| formula | space group | method | remark | hole effective mass mh* harmonically averaged over directions [m0] |
|---|---|---|---|---|
| Cs2ZrCl4Br2 | C2/m, no. 12 | HSE06 | doubtful | 3.190 |
| Al5AsSb4 | R3m, no. 160 | vdW-DF2 | - | 0.198 |
| ZnAlBSe4 | I-4 | HSE06 | doubtful | 0.958 |
| RbTlSn2Cl6 | R3, no. 146 | mTASK | - | 0.505 |
| RbLi2As | R3m, no. 160 | r²SCAN | doubtful | 0.541 |
| Ba5Bi2O2 | P4/mmm, no. 123 | MS1 | - | 0.195 |
| RbBa2SbO | P4/mmm | MS1 | - | 0.285 |
| Rb2CuAuO4 | Amm2, no. 38 | r2SCAN+D3(BJ) | doubtful | 2.225 |